At the r2SCAN-D4//ωB97X-D3(BJ) level, the gas-phase dissociative ionization e⁻ + ZnCl(NEt2) → ZnCl + NEt2⁺ (rearranged) + 2 e⁻ (remark: not checked against measurements) shows a thermochemical threshold energy at 0 K of 8.05 eV.
According to CCSD(T)//ωB97X-D3(BJ), the gas-phase dissociative electron attachment e⁻ + MgCl(NHMe) → MgCl⁻ + NHMe (remark: not checked against measurements) has a thermochemical threshold energy at 0 K of 1.62 eV.
According to ωB97M-V//ωB97X-D3(BJ), electron ionization of gaseous W(CO)₃(N₂) with neutral loss of W(CO)₃ to leave N₂⁺ and 2 free electrons (remark: not checked against measurements) has a thermochemical threshold energy at 0 K of 16.91 eV.
At the PBE0-D3(BJ)//ωB97X-D3(BJ) level, the dissociation of an isolated MnI(CO) molecule into Mn(CO) and I⁻ upon capture of a free electron (remark: not checked against measurements; a ligand is only loosely held, with no true bond) shows a thermochemical threshold energy at 0 K of 0.30 eV.